Calculated properties

Li2MgZnTi12N16 (P4/mmm) by r²SCAN, for the best-conducting or the mean polarisation (remark: above a zero of ε1 at 1.51 eV that is too damped to count) => lowest plasmon energy ħω_p (highest-conductivity or averaged polarization) 12.22 eV
NaLi2Ti4O8 (P-4m2), wavelength: 555, thickness: 200 by r²SCAN, for the best-conducting or the mean polarisation => lowest plasmon energy ħω_p (highest-conductivity or averaged polarization) 2.06 eV
CsBa4SrTa3Nb3O18 (Pmm2) by r²SCAN, for the best-conducting or the mean polarisation => lowest plasmon energy ħω_p (highest-conductivity or averaged polarization) 2.07 eV
2H-tantalum disulfide by r²SCAN, for the best-conducting or the mean polarisation => lowest plasmon energy ħω_p (highest-conductivity or averaged polarization) 1.16 eV